Computed values

Compound & Symmetry & Theory & Heat of formation [eV per atom] \\
\hline
HfTi2V2N5 & R-3m & GGA-PBEsol & -1.63 \\